crystal & symmetry & system & functional & remark & result \\
\hline
C24H16S2 & P21/c, No. 14 & - & r2SCAN+D3(BJ)-ATM & - & hole mass (harmonic mean over directions) 2.776 m_e \\
FeAu2Ag6 & C2/m, No. 12 & - & MACE-MPA-0 (machine-learned potential) & - & formation energy 0.09 eV per atom \\
MgY2 & I4/mmm & on the lattice of MgLa2 & hybrid DFT (HSE06) & - & elastic Debye temperature 275.5 K \\
Nb2MnPd9 & P4/mmm, No. 123 & - & hybrid DFT (HSE06) & - & volume 15.2 Å³ per atom \\
Ti2WAl2 & C2/m & +2.4% biaxial strain in the (001) plane & DFT (r2SCAN) & - & lattice constant a 13.21 Å; lattice constant b 4.582 Å; lattice constant c 2.781 Å; density 6.727 g/cm³; mean distance to the nearest neighbour 2.684 Å; shortest distance from Ti to its first shell of neighbours 2.739 Å \\
LaRhNiSnSb & P4/nmm, No. 129 & - & DFT (r2SCAN) & - & formation energy -0.82 eV per atom \\
C6H4ClNO & P21 & - & r2SCAN+D3(BJ) & doubtful & hole mass (harmonic mean over directions) 2.501 m_e \\
YbBiO4 & I41/amd, No. 141 & - & DD-r2SCANH & 4f levels left out & calculated band gap 2.83 eV \\
MnFe3Pd3Ni & Pmm2 & +2.4% biaxial strain in the (001) plane & PBEsol+DMFT & - & largest lasting moment of a d shell in the paramagnet 3.843 μB; largest instantaneous moment of a d shell 3.948 μB \\
CSi4 & Imm2, No. 44 & +1.5% (001) biaxial strain & MEAM (force field) & - & volume 16.4 Å³ per atom \\
Rb2ScSbS4 & P2/m, No. 10 & - & hybrid DFT (HSE06) & - & calculated smallest direct gap 2.306 eV \\
AuBGeS4 & I-4 & - & DFT (PBEsol) & - & lowest optical phonon at the zone centre (negative if imaginary) 47.45 cm⁻¹; mean electronic relative permittivity 9.770; long-wavelength refractive index (mean over directions) 3.126 \\
NaLiBeGeSe4 & I-4 & - & hybrid DFT (HSE06) & - & lattice constant a 6.213 Å; lattice constant c 9.576 Å; density 3.840 g/cm³; mean distance to the nearest neighbour 2.385 Å; shortest distance from Se to its first shell of neighbours 2.248 Å; longest distance from Se to its first shell of neighbours 2.829 Å \\
MgAg2ZrSe4 & I-4, No. 82 & (001)-plane biaxial strain: +3.6%, cell clamped out of plane & DFT (r2SCAN) & - & hole mass (harmonic mean over directions) 1.191 m_e; energy relative to the unstrained cell 20.53 meV/atom; mean in-plane stress, positive in tension 3.064 GPa \\
Ti3Ge & Pm-3n, No. 223 & - & DFT (PBEsol) & - & formation energy -0.47 eV per atom \\
YCoGa5 & P4/mmm & +2.25% biaxial strain in the (001) plane & DFT (PBEsol) & - & density of states within about 0.2 eV of the Fermi level 0.290 states/eV per atom; energy relative to the unstrained cell 9.378 meV/atom; mean in-plane stress, positive in tension 4.086 GPa \\